α-cristobalite SiO2(101) with 4.9 single silanols per nm², band of the O-H stretch of OH bonded to Hf (the higher in wavenumber of 2 such; one mode per cell) at the reacting site after the step Hf-O-H* + SiMe3(NMe2) → Hf-O-SiMe3* + HNMe2 (earlier: HfCl4 binds at O-H and loses Cl as HCl, then H2O replaces the grafted group's Cl with OH, releasing HCl (three times)), 1.6 nm² cell / r2SCAN+rVV10 (remark: not checked against measurements; the product may have lower forms) / infrared intensity (per cell, field normal to the surface): 2.3 km/mol